Calculated properties

monoclinic KYW2O8(001), top layer O, then O and O by r2SCAN => filled surface-state position with respect to the VB maximum 0.44 eV, directionally averaged tensile surface stress 1.5 N/m
CuSeO4·5H2O [P-1], (011) surface, ending in O (out of OH2) over 2 H (out of OH2) and H by r2SCAN+rVV10 => filled surface-state position with respect to the VB maximum 0.10 eV, surface LUMO depth below the bulk conduction band minimum 0.22 eV, directionally averaged tensile surface stress 0.5 N/m
CsFe3(SeO3)2F6(10-12) [No. 164], top layer F, then O by r2SCAN+U => filled surface-state position with respect to the VB maximum 1.33 eV, surface LUMO depth below the bulk conduction band minimum 0.57 eV, directionally averaged tensile surface stress 0.5 N/m
anti-K2NiF4-type Ca4Sb2O(101), top layer half a plane of CaO, then Ca by r2SCAN+rVV10 => filled surface-state position with respect to the VB maximum 0.13 eV, directionally averaged tensile surface stress -0.1 N/m
Sr2PdIrO6(31-1) [No. 12], top layer O, then O, O and Sr2PdIr by r2SCAN => filled surface-state position with respect to the VB maximum 0.24 eV, directionally averaged tensile surface stress 0.4 N/m
Ni3O4 [Cmmm], (201) surface, ending in O over Ni3O2 by r2SCAN+U => filled surface-state position with respect to the VB maximum 0.34 eV, surface LUMO depth below the bulk conduction band minimum 0.51 eV, directionally averaged tensile surface stress 2.0 N/m
MnAl2Te4(103) [No. 121], top layer Te, then Al by r2SCAN+rVV10 => filled surface-state position with respect to the VB maximum 0.12 eV, directionally averaged tensile surface stress 0.3 N/m
LaSbO4 [P21/c], (001) surface, ending in O over LaO by r2SCAN => filled surface-state position with respect to the VB maximum 0.32 eV, directionally averaged tensile surface stress 2.0 N/m